Formula  Space group  Method  Average DOS within approximately ±0.2 eV of the Fermi level [states/eV per atom]  Average v_F [10⁵ m/s]
SrAgO2  #123  r2SCAN-L  0.163  7.906